Simulation summary

Q: What does HSE give for Mg3Si2 (P4/mbm)?
A: The density of states within about 0.4 eV of the Fermi level is 0.246 states/eV per atom.

Task: estimate the r²SCAN result for Ca₂MgNi₂O₆ (Amm2, No. 38).
Answer: density of states within about 0.4 eV of the Fermi level 0.237 states/eV per atom, spin polarisation near the Fermi level 52.23 % and largest spin moment on one atom 0.916 μB

Task: estimate the HISS result for Sc₂Pt₉Zn (P4/mmm, No. 123).
Answer: density of states within about 0.4 eV of the Fermi level 0.516 states/eV per atom

Task: estimate the HSE result for NbPt3 (Pmmn).
Answer: density of states within about 0.4 eV of the Fermi level 0.421 states/eV per atom

Task: estimate the LAK result for La substituting for Ba in BaPdAlSi2 (I-4m2) (1 in 5).
Answer: density of states within about 0.4 eV of the Fermi level 0.237 states/eV per atom

Q: What does rev-vdW-DF2 give for the neutral P vacancy (V_P) (next to 6 Hf and 3 Ti) in HfTiP (P31m, No. 157) (calculated in a cell of 27 atoms)?
A: The density of states within about 0.4 eV of the Fermi level is 0.731 states/eV per atom.

Task: estimate the HSE result for Hg replacing Ga (Hg_Ga) in RuPdGaAl (Pmmm, No. 47) (1-in-8 replacement).
Answer: density of states within about 0.4 eV of the Fermi level 0.167 states/eV per atom

Task: estimate the HSE result for Ag replacing vanadium (Ag_V) in B2 VRu (1-in-16 replacement).
Answer: density of states within about 0.4 eV of the Fermi level 0.746 states/eV per atom

Q: What does GGA-PBEsol give for Si substituting for C in Nb2C (Pnma) (1 in 8)?
A: The density of states within about 0.4 eV of the Fermi level is 0.536 states/eV per atom.

Task: estimate the r²SCAN result for matlockite-type EuOCl.
Answer: density of states within about 0.4 eV of the Fermi level 0.588 states/eV per atom, spin polarisation near the Fermi level 99.86 % and largest spin moment on one atom 5.912 μB

Q: What does GGA-PBEsol give for neutral interstitial Al (Alᵢ) in La₂AgAl₇ (P4̄m2, No. 115) (calculated in a cell of 30 atoms)?
A: The density of states within about 0.4 eV of the Fermi level is 0.449 states/eV per atom.

Task: estimate the v2-sregTM result for Ga replacing Al (Ga_Al) in MnIr₃Al₂ (P4/mmm, No. 123) (1-in-8 replacement).
Answer: density of states within about 0.4 eV of the Fermi level 0.395 states/eV per atom, net spin moment of the cell 0.056 μB and largest spin moment on one atom 3.554 μB

Task: estimate the r²SCAN result for Nb₂Mn₃Pd (P6₃/mmc, No. 194).
Answer: density of states within about 0.4 eV of the Fermi level 0.882 states/eV per atom

Task: estimate the HSE result for Ti₂PdCu₂Zn₂ (R3̄m, No. 166).
Answer: density of states within about 0.4 eV of the Fermi level 0.352 states/eV per atom, spin polarisation near the Fermi level -3.77 % and largest spin moment on one atom 0.529 μB

Q: What does r2SCAN+SOC give for As replacing Ge (As_Ge) in BaRh₂Ge₂ (I4/mmm, No. 139) (25% As-doped)?
A: The density of states within about 0.4 eV of the Fermi level is 0.380 states/eV per atom.

Q: What does SCAN+rVV10 give for Y₂PdAu₃Ga₄ (C222, No. 21)?
A: The density of states within about 0.4 eV of the Fermi level is 0.432 states/eV per atom.

Task: estimate the r2SCAN+rVV10+SOC result for Cd replacing In (Cd_In) in InBiO₂ (R3̄m, No. 166) (1-in-7 replacement).
Answer: density of states within about 0.4 eV of the Fermi level 0.133 states/eV per atom

Q: What does HSE give for the neutral Cu vacancy (V_Cu) (7-fold site) in AgCu₈Se₆ (R3̄, No. 148) (calculated in a cell of 30 atoms)?
A: The density of states within about 0.4 eV of the Fermi level is 0.460 states/eV per atom.

Q: What does GGA-PBEsol give for Au replacing Pt (Au_Pt) (site 2 of 2) in Pt₂Cu₄Al₉ (R3, No. 146) (1-in-4 replacement)?
A: The density of states within about 0.4 eV of the Fermi level is 0.246 states/eV per atom.

Task: estimate the mBEEF result for Ge replacing Si (Ge_Si) (site 3 of 3) in Ti₃MoSi₄ (Cmc2₁, No. 36) (12.5% Ge-doped).
Answer: density of states within about 0.4 eV of the Fermi level 0.560 states/eV per atom

Q: What does LDA give for Y₃ScO (Pm3̄m, No. 221)?
A: The density of states within about 0.4 eV of the Fermi level is 1.185 states/eV per atom.

Task: estimate the SG4 result for La₆GeAs₃S₂ (P1̄, No. 2).
Answer: density of states within about 0.4 eV of the Fermi level 0.304 states/eV per atom

Task: estimate the r²SCAN result for a neutral Nb antisite on the vanadium site (Nb_V) in NbV₂Ga₂ (P4/mbm, No. 127) (calculated in a cell of 30 atoms).
Answer: density of states within about 0.4 eV of the Fermi level 0.535 states/eV per atom

Task: estimate the r²SCAN result for Ir replacing Nb (Ir_Nb) (6-fold site) in Nb₃Si₂ (P4/mbm, No. 127) (8.33% Ir-doped) (remark: doubtful: the average over energy may be far from the value at the Fermi level itself, and can even change the other way).
Answer: density of states within about 0.4 eV of the Fermi level 0.544 states/eV per atom